Calculated properties

harmonic transition-state theory on r2SCAN+rVV10//rev-vdW-DF2 run on dissociation of adsorbed CHNH₂ into CNH₂* and H* on Si-terminated NiSi₂(111) (remark: the same calculation in rev-vdW-DF2 missed its lab check on barriers) finished: decadic logarithm of the forward rate coefficient in s⁻¹ at 200 °C = -3.0, decadic logarithm of the forward rate coefficient in s⁻¹ at 300 °C = -0.2, decadic logarithm of the forward rate coefficient in s⁻¹ at 400 °C = 1.7, log10 of the site-normalized backward rate constant in s⁻¹ at unit coverages, 300 °C = 6.5
harmonic transition-state theory on rev-vdW-DF2 run on reaction Ti(CH3)2Cp2* → Ti(CH2)(CH3)Cp2* + H* on Si-terminated C54-TiSi2(111) (remark: this method missed its lab check on barriers) finished: decadic logarithm of the forward rate coefficient in s⁻¹ at 200 °C = 8.0, decadic logarithm of the forward rate coefficient in s⁻¹ at 300 °C = 8.7, decadic logarithm of the forward rate coefficient in s⁻¹ at 400 °C = 9.2, log10 of the site-normalized backward rate constant in s⁻¹ at unit coverages, 300 °C = 4.2, log10 of the reactive sticking coefficient at 300 °C = -3.2
harmonic transition-state theory on rev-vdW-DF2 run on the reaction SiF2N(CH3)2* → N(CH3)2* + SiF2* on Si-terminated MnP-type RhSi(011) (axes b < a < c) (remark: this method missed its lab check on barriers) finished: decadic logarithm of the forward rate coefficient in s⁻¹ at 200 °C = 8.1, decadic logarithm of the forward rate coefficient in s⁻¹ at 300 °C = 9.1, decadic logarithm of the forward rate coefficient in s⁻¹ at 400 °C = 9.7, log10 of the site-normalized backward rate constant in s⁻¹ at unit coverages, 300 °C = 10.7
harmonic transition-state theory on r2SCAN+rVV10//rev-vdW-DF2 run on CH₃OH(ads) → CH₃(ads) + OH(ads) on mixed-terminated (N/Ti) TiN(100) (remark: the same calculation in rev-vdW-DF2 missed its lab check on barriers) finished: decadic logarithm of the forward rate coefficient in s⁻¹ at 200 °C = 3.2, decadic logarithm of the forward rate coefficient in s⁻¹ at 300 °C = 5.1, decadic logarithm of the forward rate coefficient in s⁻¹ at 400 °C = 6.5, log10 of the site-normalized backward rate constant in s⁻¹ at unit coverages, 300 °C = -6.6, log10 of the reactive sticking coefficient at 300 °C = -4.3
harmonic transition-state theory on r2SCAN+rVV10//rev-vdW-DF2 run on surface reaction SiH₂N(CH₃)₂_ads → N(CH₃)₂_ads + SiH₂_ads over Mo(110) (remark: the same calculation in rev-vdW-DF2 missed its lab check on barriers) finished: decadic logarithm of the forward rate coefficient in s⁻¹ at 200 °C = 9.0, decadic logarithm of the forward rate coefficient in s⁻¹ at 300 °C = 9.8, decadic logarithm of the forward rate coefficient in s⁻¹ at 400 °C = 10.4, log10 of the site-normalized backward rate constant in s⁻¹ at unit coverages, 300 °C = 5.2
harmonic transition-state theory on RPBE//rev-vdW-DF2 run on dissociation AlH₂(acac)* → AlH₂* + acac* on the Al/Co-terminated CoAl(110) surface, acac: acetylacetonate (remark: a much lower path may exist) finished: decadic logarithm of the forward rate coefficient in s⁻¹ at 200 °C = -18.8, decadic logarithm of the forward rate coefficient in s⁻¹ at 300 °C = -13.6, decadic logarithm of the forward rate coefficient in s⁻¹ at 400 °C = -9.9, log10 of the site-normalized backward rate constant in s⁻¹ at unit coverages, 300 °C = 5.4, log10 of the reactive sticking coefficient at 300 °C = -9.9
harmonic transition-state theory on rev-vdW-DF2 run on bond-breaking step NH₃* → NH₂* + hydrogen adatom on ruthenium (0001) with a preadsorbed CH density of 9.8 nm⁻², surface cell area 1.02 nm² (remark: this method missed its lab check on clean surfaces' barriers; the barrier may be too high, as the path starts above the reactants' lowest state) finished: decadic logarithm of the forward rate coefficient in s⁻¹ at 200 °C = 1.1, decadic logarithm of the forward rate coefficient in s⁻¹ at 300 °C = 3.1, decadic logarithm of the forward rate coefficient in s⁻¹ at 400 °C = 4.5, log10 of the site-normalized backward rate constant in s⁻¹ at unit coverages, 300 °C = 1.8
harmonic transition-state theory on optB88-vdW//rev-vdW-DF2 run on the reaction CoCl2* → CoCl* + Cl* on Si-terminated CoSi2(111) (remark: the same calculation in rev-vdW-DF2 missed its lab check on barriers) finished: decadic logarithm of the forward rate coefficient in s⁻¹ at 200 °C = 10.0, decadic logarithm of the forward rate coefficient in s⁻¹ at 300 °C = 10.5, decadic logarithm of the forward rate coefficient in s⁻¹ at 400 °C = 10.8, log10 of the site-normalized backward rate constant in s⁻¹ at unit coverages, 300 °C = 10.2, log10 of the reactive sticking coefficient at 300 °C = 0.0